crystal  case  functional  remark  base-10 logarithm of the oxidized-Co-to-SiOCH uptake rate ratio at 250 °C
wurtzite CoO(0001) with 5.7 bridging OH per nm² (a model of cobalt's native oxide) versus methylated amorphous SiO2 (a model of SiOCH), with 2.8 Si-CH3 and 1.4 OH per nm²  initial uptake of bis(ethylcyclopentadienyl)ruthenium after the inhibitor acetylacetone (enol) (100 Pa; a layer with a one-molecule gap in each cell wherever it stays), precursor at 10 Pa  transition-state theory on rev-vdW-DF2//r²SCAN+rVV10 (no better than guessing on published processes)  this method missed its lab check on sticking probabilities; first steps on ideal surfaces, not a film's selectivity; one patch of a glass that a learned potential made; the slab may have a lower form; this approach missed its lab check on selectivity; this method nearly closes the oxide's gap; uptake on SiOCH may be too high; uptake on oxidised Co is rough  6.4